Computed values

## ordered In0.8Ga0.2N (Imm2, orthorhombic), (100) face, 3.4 Å film
LDA results
valence band maximum below the vacuum level: 5.59 eV

## Rb3HCl2, (11-20)-oriented film, about 9 Å thick ({110} on the underlying cubic axes), with Tl for the outermost Rb
HSEsol results
valence band maximum below the vacuum level: 4.69 eV